DFT results

Formula & Symmetry & Method & Bulk modulus K [GPa] \\
\hline
CaSnTeO6 & P312 & DFT (r2SCAN) & 107 \\